Simulation summary

hydrogenated amorphous silicon carbonitride (a-SiCN:H, 39 at.% H, Si36N22C28H54 cell), reaction Si-CH3 + HCl → Si-Cl + CH4 of one molecule with one Si-CH3 bond, pre-reactive complex, single site picked for low TS energy, d(Si–C) = 1.87 Å, attacked Si coordination 1 N + 3 C, leaving C coordination 3 H + 1 Si, angles to the bond at C = 111°, 111°, 112° by r2SCAN+rVV10 (remark: the glass is a bond-switching model) -> leaving-group distance d(Si–C_lg) at the attacked Si 1.88 Å, interatomic distance from the attacked Si center to the Cl of the reacting molecule 4.38 Å, distance of the transferred hydrogen atom from the molecule's chlorine atom 1.28 Å, C(leaving)–H(transferred) distance 2.75 Å
amorphous silicon oxycarbide with 9% C and no H (modelled as Si42C10O64), reaction Si-C + H2 → Si-H + H-C of one molecule with one Si-C bond, at one 2.05 Å bond picked for a low transition state, with the attacked Si bonded to 2 O and 2 C, and the leaving C to 4 Si at angles of 100°, 101° and 113° to the bond, with the molecule beside it, before it reacts by r2SCAN+rVV10 (remark: the glass is a bond-switching model) -> leaving-group distance d(Si–C_lg) at the attacked Si 2.05 Å, distance between the attacked Si and the attacking H of the molecule 3.88 Å, d(H_attacking–H_transferred) 0.75 Å, C(leaving)–H(transferred) distance 4.37 Å